Calculated properties

formula & space group & case & functional & result & lab value \\
\hline
GaGdNi & P$\bar{6}$2m & - & SevenNet-0 (machine-learned potential) & volume 18.3 Å³/atom & - \\
YPd5Al2 & I4/mmm & (100) surface, 4.1 Å film & BEEF-vdW & work function 4.30 eV & - \\
ordered AgBr$_{0.5}$Cl$_{1.5}$ & Pm & atomically thin sheet, 3-layer stack & DFT (LDA) & cleavage energy 0.25 J/m2 & - \\
GeSn$_{2}$Te$_{4}$ & P$\bar{1}$ & Sb$_\text{Sn}$, 1 out of 10 & SOGGA & density of states within about 0.4 eV of the Fermi level 0.397 states/eV per atom & - \\
AsLa$_{2}$Se & Pmmn & Ge$_\text{As}$, 1 out of 8 & BEEF-vdW & density of states within about 0.4 eV of the Fermi level 0.465 states/eV per atom & - \\
Fe$_{6}$GaIr & R$\bar{3}$m & Fe$_\text{Ga}^{0}$, pure-element reservoirs, 32-atom supercell & PET-OMat-S (machine-learned potential) & defect formation energy 0.29 eV & - \\
CuMo$_{4}$Nb$_{5}$ & P4/mmm & Cu$_\text{Mo}^{0}$ (8-fold site), 40-site supercell & BEEF-vdW & density of states within about 0.4 eV of the Fermi level 0.820 states/eV per atom & - \\
D019 Fe$_{3}$Ga & - & - & HISS & density of states within about 0.4 eV of the Fermi level 0.296 states/eV per atom; spin polarisation near the Fermi level -28.30 %; largest spin moment on one atom 2.976 μB & Fe3Ga (Fm-3m): ordered moment = 1.5 μB (for Fe, 298 K, site A) \\
CoCuPt$_{2}$(110) surface & P4/mmm & 3.8 Å thick film & DFT-r2SCAN & net moment 0.77 μB/atom & - \\
Ir$_{3}$Zn(100) surface & I4/mmm & 5.7 Å thick film & DFT-HSE06 & work function 5.37 eV & - \\
AgCuIn$_{2}$S$_{3}$Te & Cm & - & PET-MAD-S 1.6 (machine-learned potential) & energy of formation -0.54 eV/atom & - \\
CuPt$_{2}$ & C2/m & - & HSE12 & density of states within about 0.4 eV of the Fermi level 0.458 states/eV per atom & - \\
ordered Sn$_{2}$HgSe$_{0.5}$STe$_{1.5}$ & Pm & - & GW (G0W0 from r2SCAN) & median energy of the optical transitions 2.524 eV & - \\
Cu$_{4}$Ga$_{2}$MnTi & P4/mmm & - & PBEsol+DMFT & theoretical band gap 0.00 eV & - \\
Sb$_{6}$SeTe$_{8}$ & - & atomically thin sheet & DFT (LDA) & ionization energy 5.25 eV & - \\
Ga$_{3}$MgPt$_{4}$Sr$_{2}$ & P$\bar{4}$m2 & Pt$_\text{Ga}^{0}$ (8-fold site), pure-element reservoirs, 40-atom supercell & PET-MAD-S 1.6 (machine-learned potential) & defect formation energy 0.42 eV & - \\